According to r2SCAN meta-GGA, orthorhombic Ca3SO5 (Imm2, #44) (remark: doubtful: the cell and its end members may not have kept one structure) has a formation energy referenced to the Immm phases of CaO2 and CaS2 of -25.11 meV/atom.